First-principles data

| formula | symmetry | system | method | volume [Å3/atom] |
|---|---|---|---|---|
| Sc<sub>2</sub>Se<sub>3</sub> | R-3 | - | SevenNet-l3i5 (machine-learned potential) | 25 |
| AgCuZnGeTe4 | I-4 | -2% biaxial strain in the (001) plane | SOGGA | 27 |
| Pt2NiSi3 | R3m | - | DFT-HSE06 | 15 |
| Mg<sub>3</sub>HgS<sub>3</sub>Se | Amm2 | - | DFT-PBEsol | 24 |